{"compound": "MnPt5", "space_group": "P4/mmm", "method": "MGGAC", "remark": "not the ground state", "magnetic moment [μB per atom]": 0.8}
{"compound": "BaYBS4", "space_group": "C2/m", "system": "same cell size and shape as BaBiBS4", "method": "WC", "calculated lowest direct band-gap energy E_dir [eV]": 1.726}
{"compound": "TaCu2", "space_group": "Fmmm", "method": "EAM (force field)", "remark": "doubtful: it relaxed to a cell whose proportions differ from the given one's by over 8%", "Hill shear modulus [GPa]": 42.85, "Young's modulus (Voigt–Reuss–Hill average) [GPa]": 114.7, "ω_max(Γ) of the simulation cell [cm^-1]": 245.3, "ν (Hill average)": 0.339, "longitudinal sound speed in the polycrystalline material [km s⁻¹]": 3.730, "vt (polycrystal) [km s⁻¹]": 1.842}
{"compound": "Y2Ga2Se", "space_group": "C2/m", "method": "PBEsol", "mean atomic volume [Å³ per atom]": 21}